DFT results

HSE06 run on Mg5N6Si2 in C222 finished: calculated E_g (direct) = 3.61 eV, density = 3.20 g cm⁻³, decomposition energy (negative if stable) = 403 meV atom⁻¹
r2SCAN run on Au-Hg compound Au3Hg in P63/mmc, (11-20) surface finished: surface formation energy = 0.61 J m-2